crystal  symmetry  functional  result
Ba2FeV2O9  P2_1/m, No. 11  r2SCAN+U  Ba 5p PDOS per atom integrated over occupied states 5.9; occupied Ba 5p band center relative to the valence band maximum -10.09 eV; Fe 3d PDOS per atom integrated over occupied states 5.6; occupied Fe 3d band center relative to the valence band maximum -5.77 eV; V 3d PDOS per atom integrated over occupied states 3.0; occupied V 3d band center relative to the valence band maximum -2.93 eV
Ti4Al2CN  P-3m1  r2SCAN  Ti 3d PDOS per atom integrated over occupied states 2.8; centre of gravity of the occupied Ti 3d states with respect to the Fermi energy -2.33 eV; Al 3p PDOS per atom integrated over occupied states 2.4; centre of gravity of the occupied Al 3p states with respect to the Fermi energy -2.73 eV; C 2p PDOS per atom integrated over occupied states 3.3; centre of gravity of the occupied C 2p states with respect to the Fermi energy -3.44 eV
Cs2PtBr4Cl2  I4/mmm, No. 139  r2SCAN+rVV10  Cl 3p PDOS per atom integrated over occupied states 5.5; occupied Cl 3p band center relative to the valence band maximum -2.07 eV
BaCu2Sn2  P4/nmm, No. 129  r2SCAN  Sn 5p PDOS per atom integrated over occupied states 3.3; centre of gravity of the occupied Sn 5p states with respect to the Fermi energy -2.38 eV